Task: estimate the r²SCAN+rVV10 result for parallel-stacked 6-layer MoS₂ with an AbA BcB AbA BcB AbA BcB sequence (stacking listed bottom to top, anions in uppercase) (remark: not checked against measurements).
Answer: share of the valence band maximum on layer 6 from the bottom 3 %, conduction band minimum relative to the vacuum above (at K) -4.443 eV, share of the conduction band minimum on layer 1 from the bottom 0.00 %, share of the conduction band minimum on layer 2 from the bottom 0.00 %, share of the conduction band minimum on layer 3 from the bottom 50 % and share of the conduction band minimum on layer 4 from the bottom 0.00 %

Q: What does rev-vdW-DF2 with spin-orbit coupling give for a 6-layer stack of H-MoTe2 in AbA BcB CaC AbA BcB CaC stacking (sites lettered from the bottom, anions in capitals) (remark: not checked against measurements)?
A: The share of the valence band maximum on layer 6 from the bottom is 98 %, the conduction band minimum relative to the vacuum above (at 0.63 of the way from Γ to K) is -4.352 eV, the share of the conduction band minimum on layer 1 from the bottom is 29 %, the share of the conduction band minimum on layer 2 from the bottom is 40 %, the share of the conduction band minimum on layer 3 from the bottom is 22 % and the share of the conduction band minimum on layer 4 from the bottom is 7 %.